DFT-r2SCAN run on Ag6Zn5Al (Cmmm) finished: λ_dip (reflectance) = 610 nm, reflectivity at the dip wavelength = 56 %
DFT-r2SCAN run on ZrCu2Cd (Fm-3m) finished: λ_dip (reflectance) = 570 nm, reflectivity at the dip wavelength = 37 %
DFT-r2SCAN run on Sr2ScIr4Sn3 (P-4m2) finished: λ_dip (reflectance) = 520 nm, reflectivity at the dip wavelength = 42 %
DFT-r2SCAN run on Sr2Mg2Al15 (R-3m) finished: λ_dip (reflectance) = 700 nm, reflectivity at the dip wavelength = 77 %